{"formula": "α-rhodium(III) oxide", "xc": "DFT (PBE)", "hole conductivity effective mass (directional harmonic mean) [m_e]": 2.256}
{"formula": "ordered Mg0.5Zn0.5Se", "sg": "Pmn21", "xc": "DFT-LDA", "hole conductivity effective mass (directional harmonic mean) [m_e]": 0.349}
{"formula": "HfO9Pb3TiZr", "sg": "P3m1", "case": "biaxial ε∥ = +2%, (0001) plane", "xc": "r2SCAN meta-GGA", "hole conductivity effective mass (directional harmonic mean) [m_e]": 0.749, "energy relative to the unstrained structure [meV/atom]": 9.835, "mean in-plane stress (negative in compression) [GPa]": 5.826}
{"formula": "hexagonal GaInO3", "sg": "P63/mmc", "case": "uniaxial strain ε = +1.5% along [0001]", "xc": "DFT (PBE)", "remark": "doubtful", "hole conductivity effective mass (directional harmonic mean) [m_e]": 1.700}
{"formula": "ordered AlSe0.75S0.25", "sg": "P3m1", "case": "biaxial ε∥ = +0.8%, (0001) plane", "xc": "r²SCAN+D3(BJ)", "hole conductivity effective mass (directional harmonic mean) [m_e]": 0.542, "energy relative to the unstrained structure [meV/atom]": 1.176, "mean in-plane stress (negative in compression) [GPa]": 1.006}
{"formula": "PPbSbSn", "sg": "R3m", "xc": "PBE+D3(BJ)", "hole conductivity effective mass (directional harmonic mean) [m_e]": 0.261}
{"formula": "W3MoSe6Te2", "sg": "P3m1", "case": "+1.5% biaxial strain in the (0001) plane, other dimensions held", "xc": "PBE+D3(BJ)", "hole conductivity effective mass (directional harmonic mean) [m_e]": 0.882, "energy relative to the unstrained structure [meV/atom]": 5.939, "mean in-plane stress (negative in compression) [GPa]": 3.041}
{"formula": "Ag2Br4Pd", "sg": "P4/mmm", "xc": "r2SCAN meta-GGA", "remark": "doubtful", "hole conductivity effective mass (directional harmonic mean) [m_e]": 0.987}
{"formula": "ordered Ga0.75Al0.25P", "sg": "P3m1", "case": "lattice parameters set to Ga3AlAs4 values", "xc": "GLLB-SC", "hole conductivity effective mass (directional harmonic mean) [m_e]": 0.276}
{"formula": "ordered Ge0.4Si0.6", "sg": "Imm2", "case": "uniaxial strain ε = +0.5% along [001]", "xc": "r2SCAN meta-GGA", "hole conductivity effective mass (directional harmonic mean) [m_e]": 0.174, "energy relative to the unstrained structure [meV/atom]": 0.187, "tension-positive uniaxial stress [GPa]": 0.645}
{"formula": "HgO3Si", "sg": "C2/m", "xc": "mBJ", "hole conductivity effective mass (directional harmonic mean) [m_e]": 2.223}
{"formula": "MoSeTe", "case": "sheet", "xc": "revPBE", "hole conductivity effective mass (directional harmonic mean) [m_e]": 0.807}
{"formula": "ordered Hg0.5Zn0.5S", "sg": "P3m1", "xc": "DFT (PBEsol)", "hole conductivity effective mass (directional harmonic mean) [m_e]": 0.172, "Voigt–Reuss–Hill shear modulus [GPa]": 22.31, "Hill Young's modulus EH [GPa]": 60.20, "c11 [GPa]": 91.12, "c12 [GPa]": 50.83}
{"formula": "Pb3Se2Sn2Te3", "sg": "I4mm", "case": "uniaxial strain ε = -1.5% along [110]", "xc": "DFT (PBE)", "remark": "doubtful: the gap is so narrow that the bands may be inverted", "hole conductivity effective mass (directional harmonic mean) [m_e]": 0.204}
{"formula": "CaO9Pb2Ti3", "sg": "P4mm", "xc": "DFT (PBEsol)", "hole conductivity effective mass (directional harmonic mean) [m_e]": 0.673}
{"formula": "ClKO3", "sg": "R3m", "xc": "DFT (PBE)", "hole conductivity effective mass (directional harmonic mean) [m_e]": 3.687}